Computed values

LaZnSbO (space group P4/nmm), (101) surface, ending in La over ZnO
functional: r2SCAN
calculated electronic band gap of the surface: 0.03 eV

Al2Ba2S5(100) surface (space group C2/c, no. 15), outermost layer S, subsurface S and Ba
functional: r²SCAN+rVV10
calculated electronic band gap of the surface: 3.02 eV

Bi2Ba2O2Se3(001) surface (space group C2/m, no. 12), outermost layer half a plane of Se, subsurface Bi, Se and O
functional: r²SCAN+rVV10
calculated electronic band gap of the surface: 1.62 eV

CrBa2O4(101) surface (space group Pnma, no. 62), outermost layer 2 O, subsurface Ba
functional: r²SCAN+U
calculated electronic band gap of the surface: 0.83 eV

BiF5(100) surface (space group I4/m, no. 87), outermost layer F, subsurface F
functional: r²SCAN+rVV10
calculated electronic band gap of the surface: 2.74 eV

WMg3N4(010) surface (space group Pmn21, no. 31), outermost layer Mg2N2, subsurface MgWN
functional: r2SCAN
calculated electronic band gap of the surface: 3.06 eV

SnSrTeO6(0001) surface (space group P312, no. 149), outermost layer half a plane of Sr, subsurface 3 O
functional: r2SCAN
calculated electronic band gap of the surface: 3.24 eV

In2O3 (space group Pbca), (010) surface, ending in O over O and O
functional: r2SCAN
calculated electronic band gap of the surface: 0.93 eV